{"compound": "CHCC(C)CHCHC(ads) → CHCCCHCHC(ads) + C(ads) on Ir(211)", "method": "RPBE//rev-vdW-DF2", "remark": "not checked against measurements", "reaction energy for separately adsorbed reactants and products [eV]": -0.04}
{"compound": "4-atom Mo cluster on hydroxylated monoclinic HfO2(-111), with 2.3 terminal OH and 2.3 bridging OH per nm²", "system": "unreacted with the surface", "method": "r2SCAN+rVV10", "remark": "this method missed its lab check; rests on an intact structure that is metastable against reacting with the surface", "energy of the heaped or upright form less the flat-lying form [eV]": -0.03}
{"compound": "H-covered InP(110) at a coverage of 5.4 H atoms/nm², starting from the clean surface", "system": "periodic surface cell, 1.47 nm² in area", "method": "r2SCAN+rVV10", "mean net atomic charge (Bader) of added H with 1 P neighbors [e]": -0.49, "average H–P bond length of added H bonded to 1 P [Å]": 1.419}
{"compound": "the reaction CH3CHCH* → CH3CCH* + H* on Al-terminated RuAl(100)", "method": "rev-vdW-DF2", "remark": "not checked against measurements; the program warned about an electronic state", "reaction energy for separately adsorbed reactants and products [eV]": 0.35}
{"compound": "gas-phase dissociative electron attachment e⁻ + SnMeCl3 → SnCl3⁻ + CH3", "method": "r2SCAN-D4//ωB97X-D3(BJ)", "remark": "not checked against measurements", "thermodynamic energy threshold E_thr at 0 K [eV]": -1.37}
{"compound": "Ga-Zn-O in the amorphous phase (Ga:Zn at. ratio 5:1)", "system": "Zn atom (bonded to 4 O; to 5 O without the defect; 2.53 Å from the defect) at an O vacancy (charge 0; the missing O was bonded to 2 Ga and 2 Zn; nearest metals Ga at 1.5 Å, Ga at 1.7 Å, Zn at 2.5 Å, Zn at 2.6 Å and Ga at 3.3 Å)", "method": "r2SCAN meta-GGA", "remark": "not checked against measurements; a learned potential made the glass; with the core hole its sign may differ", "initial-state Zn 1s core-level shift (CLS) from the mean Zn binding energy in the defect-free film [eV]": 0.39, "Zn 1s binding energy shift in the initial-state approximation, relative to the same atom without the defect [eV]": 0.36}
{"compound": "single gas-phase pair of neutral B and N atoms", "system": "lowest-lying state found, classical elastic scattering, repulsive part of the interaction, vs. relative kinetic energy", "method": "scalar-relativistic PBE0", "remark": "not checked against measurements", "diffusion cross-section Q⁽¹⁾ at E = 100 eV [Å²]": 1.12, "diffusion cross-section Q⁽¹⁾ at E = 300 eV [Å²]": 0.501, "diffusion cross-section Q⁽¹⁾ at E = 1000 eV [Å²]": 0.174, "diffusion cross-section Q⁽¹⁾ at E = 3000 eV [Å²]": 0.0550}
{"compound": "InGaZnO4 in a low-density amorphous state at 5.24 g/cm³", "system": "O atom (bonded to 1 In, 1 Ga and 1 Zn; 3.47 Å from the defect) at an O vacancy (charge +2; the missing O was bonded to 2 In and 2 Zn; nearest metals In at 2.0 Å, Zn at 2.2 Å, Zn at 2.3 Å, Ga at 3.4 Å and Ga at 3.8 Å)", "method": "LAK on r2SCAN geometries", "remark": "such values missed their lab check; a learned potential made the glass; includes a lasting rearrangement of the glass", "¹⁷O quadrupolar coupling constant C_Q [MHz]": 3.92}
{"compound": "BuOH adsorbed on bare RuO2(110)", "system": "molecular adsorption, coverage 0.85 nm⁻²", "method": "rev-vdW-DF2", "shortest O(adsorbate)-Ru(surface) bond length [Å]": 2.14}
{"compound": "gas-phase dissociative ionization e⁻ + Bi(NMe2)3 → Bi(NMe2)2 + NMe2⁺ + 2 e⁻", "method": "B2GP-PLYP-D3(BJ)//ωB97X-D3(BJ)", "remark": "not checked against measurements; a ground state's spin is unsure; the ion is taken intact, though it has a lower isomer", "thermodynamic energy threshold E_thr at 0 K [eV]": 10.79}
{"compound": "CN/Cu(111) adsorption system", "method": "rev-vdW-DF2", "shortest adsorbate-to-substrate C–Cu bond distance [Å]": 2.05, "intramolecular C–N bond length of the adsorbed species [Å]": 1.18}
{"compound": "Cl⁻ formation from gaseous RuCl(CO)3 by electron-induced ion-pair dissociation, leaving Ru(CO)3⁺", "method": "r2SCAN-D4//ωB97X-D3(BJ)", "remark": "not checked against measurements", "thermodynamic energy threshold E_thr at 0 K [eV]": 7.61}